First-principles data

According to SevenNet-0 (machine-learned potential), RhRbTe2 in R-3m, No. 166 has an elastic constant C44 of 13.04 GPa, a VRH Poisson's ratio of 0.360, a longitudinal acoustic velocity (polycrystalline average) of 3.069 km s⁻¹, a polycrystalline shear wave velocity of 1.435 km s⁻¹ and a Debye temperature from elastic constants of 153.9 K.